First-principles data

[PBEsol ΔSCF on r²SCAN+rVV10 geometries] adsorbate-free Ru (0001) facet, surface Ru atom (bonded to H and 9 Ru; level with the adsorbate-free surface's top heavy atom; one of 7 alike) beside the adsorbed product of the step SiH2* → SiH* + H* (earlier: SiH4 dissociates at its bond to H, then the fragment gives H to the face), θ = 0.99 nm⁻² (remark: its lab check passed, but had no case like this; one H had left the Si atom beforehand, which the equation doesn't show; the product may have lower forms): Ru 3d5/2 binding energy (referenced to the Fermi level, calibrated to one measured line) = 279.70 eV, ΔBE(Ru 3d5/2) vs. the substrate peak = -0.29 eV